- gaseous SBr⁺, triplet, cation of: sulfur monobromide: ωB97X-D3(BJ) S–Br distance 2.015 Å